crystal & case & functional & energy of mixing from Pt3S2Se4 and Pt3Te2Se4 as such sheets [meV/atom] \\
\hline
Pt₃TeSSe₄ & two-dimensional crystal & PET-OMAD-S (machine-learned potential) & 13.04 \\